Calculated properties

At the HSE06 level, Sb substituting for Te in Mg2SiTe4 in I-42m (1 in 20) shows a substitutional energy of 1.62 eV.